According to PET-OMat-S (machine-learned potential), Ir2MnTa (space group I-4m2) (remark: not the ground state) has a ΔEf of -0.44 eV atom⁻¹.
At the WC level, ilmenite-type ZnGeO3 (space group R-3) shows a computed E_gap of 2.24 eV.
At the DFT-HSE06 level, Mg5CaP4 (space group P-3m1) shows a ΔEf of -0.90 eV atom⁻¹.
According to DFT-HSE06, V2TiBaO8 (space group P-3m1) has a computed Eg^dir of 3.805 eV.
According to GLLB-SC, Pb2Mg2SSe3 (space group P3m1) has an electron band mass of 0.72 m_0.
At the GFN1-xTB (tight binding) level, In3GaN4 (space group Pmn2_1) shows a lowest optical-branch frequency at the BZ center (negative for an imaginary mode) of 67.45 cm-1.
According to DFT-PBEsol, CdCaSe2 (space group R-3m) has a static k value of 19.3.
According to DFT-PBEsol, AuNbTiZr (space group P4mm) has a computed E_gap of 0.00 eV.
According to DD-r2SCANH, AlBN2 (space group R3m) has a computed Eg^dir of 6.010 eV.
According to DFT-PBEsol, ZnCuAs (space group P6_3mc) has a DOS near EF (about ±0.2 eV) of 0.099 states/eV per atom.
At the DFT-r2SCAN level, Ga2PtCuTi2 (space group P-6m2) shows a DOS near EF (about ±0.2 eV) of 0.747 states/eV per atom, a direction-averaged Drude plasma frequency of 4.581 eV, an intraband plasma frequency ωp (E ∥ ab) of 3.198 eV, an intraband plasma frequency ωp (E ∥ c) of 6.520 eV, a directionally averaged resistivity–mean free path product of 9.429 10⁻¹⁶ Ω m² and a bulk resistivity × MFP, basal plane of 18.89 10⁻¹⁶ Ω m².
According to DFT-PBEsol, Zn4SSe3 (space group Pmmm) has a ΔEf of -0.44 eV atom⁻¹.